formula  symmetry  expt.  method  bulk modulus [GPa]
Co2GaGe2  P-3m1  -  DFT-r2SCAN  154
Pb$_3$CdS$_4$  Pm-3m  -  r²SCAN+rVV10  63
PdPt2P6  Pbca  -  r²SCAN+rVV10  183
LuNb$_5$C$_6$  C2/m  -  DFT-r2SCAN  282
ScHfNb$_4$  P-3m1  -  DFT-PBEsol  137
Ta$_3$C$_2$P  R3m  -  DFT-r2SCAN  286
GaN  R3m  GaN (wurtzite, P63mc): bulk modulus 195 GPa  DFT-r2SCAN  197
Sr$_2$AgSb  Fm-3m  -  r²SCAN+rVV10  38
PON  Cc  PON (cristobalite-type, I-42d): bulk modulus 80 GPa (298 K, rough Birch-Murnaghan fit to all P-V data, including above the 12-20 GPa transition, synchrotron X-ray diffraction compression)  DFT-r2SCAN  58
BiScO$_4$  Cmmm  -  r²SCAN+rVV10  171
Cu$_3$Ga$_2$RhO$_6$  P6$_3$/mcm  -  r²SCAN+U  173
CaRe4Si2  Cmmm  -  DFT-r2SCAN  155
CuNi3O7  P-1  -  DFT-r2SCAN  90
(NH$_4$)$_6$Zn$_6$RhF$_{21}$  R-3  -  r²SCAN+rVV10  86
Sc3MgB8  P6/mmm  -  DFT-r2SCAN  185
Al$_5$Nb$_3$O$_{12}$  Cmcm  -  r²SCAN+rVV10  181